Simulation summary

alpha-aluminum oxide, Ruᵢ, charge 0, spin 1, about S6 symmetry, nucleus: Al with 6 O at 1.84 to 2.13 Å and 1 Ru at 2.20 Å, 2.2 Å from the atom with the most spin, mean of 2 alike by HSE06 (remark: the ground state is unsure; the isotropic part lacks core polarization) -> ²⁷Al Fermi contact coupling A_iso -26.4 MHz, ²⁷Al anisotropic hyperfine constant b (A∥ = a + 2b) 0.80 MHz
2H-aluminum nitride, Hf(Al)-C(N) pair, charge +1, spin 1/2, about C3v symmetry, nucleus: Al with 4 N at 1.88 to 1.95 Å, 7.05 Å from the atom with the most spin by r²SCAN on HSE06 geometries (remark: the isotropic part lacks core polarization) -> ²⁷Al Fermi contact coupling A_iso 0.57 MHz, ²⁷Al anisotropic hyperfine constant b (A∥ = a + 2b) 0.34 MHz